DFT results

Crystal, Symmetry, System, Method, Remark, Maximum S²σ/τ at 300 K [×10¹⁰ W/(m K² s)], Maximum S²σ/τ at 600 K [×10¹⁰ W/(m K² s)], Maximum S²σ/τ at 900 K [×10¹⁰ W/(m K² s)]
Na3BiO3, I-43m, holes, HSE06 + SOC, "The holes are so heavy that they may hop rather than move in bands, which the calculation assumes", 12, 11, 8.8
strontium calcium tin oxide (Sr₃CaSn₄O₁₂), Pm, valence-band holes, HSE06 + SOC, -, 16, 27, 29